Simulation summary

a-SiO2 with a surface fluorine concentration of 4.1 at./nm², etch step (*O)SiF3 + COF2(g) → *OCOF + SiF4(g) (COF2 breaking the last Si-O back bond; once the site has reacted with 1 HF), Si center with bond distances of 1.56, 1.57 and 1.57 Å to F and 1.61 Å to O before reaction, 1.61 Å bond cleaved, 1.45 nm² simulation cell by r²SCAN+rVV10 (remark: one patch of a glass that a learned potential made; one site of one small amorphous model; the surface is metastable, as it has a lower form) → post-reaction outward dipole of the simulation cell minus that of the pre-reaction surface (any gas-phase product excluded) 0.20 e Å
silicon (110) passivated with hydrogen except at the sites involved, reaction AsH2* + H* → AsH* + H2(g) (elimination from an adsorbed fragment; the group's H leaves with the other site's H) at two bonded surface atoms (Si-AsH2 and Si-H), simulation box cross-sectional area: 1.25 nm2 by r²SCAN+rVV10 → change in outward dipole moment per cell from the initial surface to the transition state -0.07 e Å, Hirshfeld partial charge of the reacting Si at the TS 0.05 e, Hirshfeld partial charge of the reacting As at the TS 0.06 e
β-Si3N4(0001) with 6.0 F and 6.0 NH per nm², etch step (*N)2SiF2 + HF(g) → (*N)SiF3 + *NH (HF breaking the Si-N back bond; once the site has reacted with 1 HF; the site also has a dative bond to *NH2), 1.50 nm² cell by r²SCAN+rVV10 (remark: other bonds change too) → Δμ⊥ per cell (initial surface → adsorbed products, outward positive) 0.09 e Å